Calculated properties

LDA on r2SCAN+rVV10 geometries predicts that a short-circuited W(110)/Hf₀.₅Zr₀.₅O₂(001)/W(110) capacitor with a polar Pca2_1 film (8 cation planes thick, ordered alloy, bcc W strained to fit the film, abrupt single-domain model, polarization counted from cubic fluorite, with Y in place of all the outermost cations and 1/2 O removed for each outermost cation at its top interface, polarized toward the top interface) (remark: not checked against measurements) has a ΔΦBn (top interface, vs. stoichiometric interface) of -0.90 eV.